Computed values

With r2SCAN+rVV10 for the defects, against the other code's G0W0 band edges, we obtain for Ti2Sn3O10 [Cmm2, No. 35] a Fermi-level limit for hole doping measured upward from the one-shot GW valence band top of 1.51 eV and a depth of the n-type pinning level below the G₀W₀ quasiparticle CBM of -0.10 eV.

Calculations on orthorhombic CaHfO3 with r2SCAN for the defects, against the other code's G0W0 band edges yield a Fermi-level limit for hole doping measured upward from the one-shot GW valence band top of 2.02 eV and a depth of the n-type pinning level below the G₀W₀ quasiparticle CBM of 0.72 eV.